DFT results

* orthorhombic HfZrTi$_2$Nb$_4$Ge$_4$ (Amm2, no. 38): BEEF-vdW (remark: doubtful: it includes the strain energy of another functional's geometry) enthalpy of mixing ΔH$_{mix}$ from the I4mm end members HfTiNb$_2$Ge$_2$ and ZrTiNb$_2$Ge$_2$ 0.221 meV atom⁻¹
* tetragonal intermetallic Ag$_5$Cu (P4/mmm, no. 123): EAM (force field) lowest zone-center optical phonon frequency (negative if imaginary) 58.33 cm-1